Calculated properties

According to rSCAN, monoclinic Al3InP2SbAs (Cm) (remark: doubtful: it includes the strain energy of another functional's geometry) has a formation energy referenced to the Cm phases of InAl3P2As2 and InAl3P2Sb2 of 0.509 meV atom⁻¹.